elementary step CH3C(O)CHCHCHCH* + * → CH2C(O)CHCHCHCH* + H* on Ir(211) by optB88-vdW//rev-vdW-DF2 (remark: the same calculation in rev-vdW-DF2 missed its lab check) => activation barrier from the adsorbed reactant 0.55 eV
the reaction BF3* → BF2* + F* on Rh(111) by optB88-vdW//rev-vdW-DF2 (remark: the same calculation in rev-vdW-DF2 missed its lab check) => activation barrier from the adsorbed reactant 1.07 eV, energy of the transition state relative to the gas-phase reactant 0.79 eV
the reaction MoHCp(CO)3* → MoH(CO)3* + (Cp)* on Mo(110) by RPBE//rev-vdW-DF2 (remark: it probably has a faster way to split; only an estimate, as no saddle converged; further bonds break past the saddle) => activation barrier from the adsorbed reactant 2.68 eV, energy of the transition state relative to the gas-phase reactant -0.21 eV
the reaction CH3NH2* → CH3NH* + H* on Al-terminated Al3Ta(110) by optB88-vdW//rev-vdW-DF2 (remark: the same calculation in rev-vdW-DF2 missed its lab check) => activation barrier from the adsorbed reactant 1.20 eV, energy of the transition state relative to the gas-phase reactant 0.10 eV
MoOCl4* → MoOCl3* + Cl* on the Mo/Si-terminated (110) surface of tetragonal MoSi2 by RPBE//rev-vdW-DF2 (remark: it probably has a faster way to split) => activation barrier from the adsorbed reactant 0.29 eV, energy of the transition state relative to the gas-phase reactant -2.75 eV
Ru(10-11): cyclo[C(CH2CH3)CH(O)CHCHCHCH]* → cyclo[C(CH2CH2)CH(O)CHCHCHCH]* + H* by RPBE//rev-vdW-DF2 => activation barrier from the adsorbed reactant 0.81 eV
MoO2Cl* → MoO2* + Cl* on the Si-terminated Mo5Si3(110) surface by rev-vdW-DF2 (remark: this method missed its lab check; the saddle is mainly another motion than the bond's breaking) => activation barrier from the adsorbed reactant 0.70 eV
reaction Al(acac)(CH3)2* → Al(acac)(CH3)* + CH3* on Al/Rh-terminated RhAl(110), acac: acetylacetonate by r²SCAN+rVV10//rev-vdW-DF2 (remark: the same calculation in rev-vdW-DF2 missed its lab check; the saddle has no imaginary mode on a rigid slab; an earlier saddle may be higher) => activation barrier from the adsorbed reactant 0.09 eV, energy of the transition state relative to the gas-phase reactant -1.76 eV
reaction Mo((CH3)3CN)(NH)* → Mo((CH3)3CNH)N* on Mo/N-terminated β-Mo2N(001) by rev-vdW-DF2 (remark: this method missed its lab check; the program warned about an electronic state) => activation barrier from the adsorbed reactant 2.73 eV
AlH(N(CH3)3)(ads) → AlH(ads) + N(CH3)3(ads) on IrAl(110) (Al/Ir-terminated) by rev-vdW-DF2 (remark: this method missed its lab check; a bond is so stretched that an adsorbate may be little more than its pieces; the saddle has no imaginary mode on a rigid slab) => activation barrier from the adsorbed reactant 0.84 eV
elementary step BH2Cl* + * → BHCl* + H* on Cu(111) by r²SCAN+rVV10//rev-vdW-DF2 (remark: the same calculation in rev-vdW-DF2 missed its lab check) => activation barrier from the adsorbed reactant 0.60 eV, energy of the transition state relative to the gas-phase reactant -0.79 eV
reaction Ni(dmap)2* → Ni(CH3N(CH3)CHCH(CH3)O)(dmap)* + H* on Si-terminated NiSi2(111), dmap: 1-dimethylamino-2-propoxide by optB88-vdW//rev-vdW-DF2 (remark: the same calculation in rev-vdW-DF2 missed its lab check) => activation barrier from the adsorbed reactant 2.01 eV, energy of the transition state relative to the gas-phase reactant 0.32 eV